Simulation summary

B4 ZnO, point defect V_{Zn}, charge +1, spin 3/2, about C3v symmetry, nucleus: O with 3 Zn at 2.00 to 2.01 Å, with the most spin, mean of 3 alike
functional: r2SCAN on HSE06 geometries
CQ(¹⁷O): -6.82 MHz
net spin within the atom's Voronoi cell: 0.575 electrons

a-InGaZnO (In:Ga:Zn = 1:3:2), Ga atom (bonded to 4 O; 3.78 Å from the defect) at an O vacancy holding one H (charge +1; as H on metal; the missing O was bonded to 1 In, 1 Ga and 1 Zn; nearest metals Zn at 1.8 Å, In at 2.2 Å, Ga at 2.7 Å, Zn at 3.3 Å and Zn at 3.7 Å)
functional: LAK on r2SCAN geometries
remark: such values missed their lab check; a learned potential made the glass
C_Q(⁷¹Ga): -9.6 MHz

amorphous BN with sp² bonding, one NH3 molecule
functional: transition-state theory on PBE0-D3(BJ) on r2SCAN+rVV10 geometries
remark: not checked against measurements; the glass is a bond-switching model; for the intact gas, which may also react with the glass; uncertain by an order of magnitude or more; a real film may be far more permeable; in some cells a lower path may be missing, or the barrier is only a lower bound for its path, or one of the path's saddles is unconfirmed, so the barrier may be too low
log10 permeability in mol/(m s Pa) at 200 °C (dilute-gas limit, median of 5 cells): -42.3
log10 permeability in mol/(m s Pa) at 400 °C (dilute-gas limit, median of 5 cells): -34.5

clean (111) facet of Cu, bis(ethylcyclopentadienyl)ruthenium adsorbed on a full inhibitor layer of HCOOH (bound by HCOOH → CHO2* + ½ H2; 6.7 per nm²), 1.48 nm² supercell, gas pressure 10 Pa
functional: transition-state theory on optB88-vdW//r2SCAN+rVV10
remark: not checked against measurements; with estimated vibrations
lg θeq for molecular adsorption at 250 °C, with no reactions considered: -4.1

intralayer interstitial Ti in free-standing monolayer MoTe2 (2H phase)
functional: r2SCAN+rVV10
remark: not checked against measurements
E_form of the neutral defect relative to bulk hcp Ti: 0.44 eV

ScAg4 in I4/m, tetragonal, geometry optimized at the r²SCAN level
functional: r2SCAN + SOC
areal ballistic conductance for transport normal to the (001) plane: 0.440 ×10¹⁵ S/m²
areal ballistic conductance for transport normal to the (100) plane: 0.429 ×10¹⁵ S/m²
areal ballistic conductance for transport normal to the (110) plane: 0.455 ×10¹⁵ S/m²
areal ballistic conductance for transport normal to the (101) plane: 0.468 ×10¹⁵ S/m²
areal ballistic conductance for transport normal to the (111) plane: 0.481 ×10¹⁵ S/m²

gas-phase reaction Al(Me-amd)(C2H5)2 → Al(Me-amd)(C2H5)(CH2) + CH3, Me-amd: N,N'-dimethylacetamidinate
functional: ωB97M-V//PBE0-D3(BJ)
remark: not checked against measurements
heat of reaction, ΔH, at 298 K: 351.3 kJ/mol

NbAs in I4_1md, tetragonal, free-standing (100) nanofilm (thickness 1.21 nm), 7 ML thick
functional: r2SCAN meta-GGA
remark: magnetic here, unlike the bulk, perhaps spuriously; functionals differ widely on its moments
electronic density of states at the Fermi energy, N(EF): 0.339 states/(eV atom)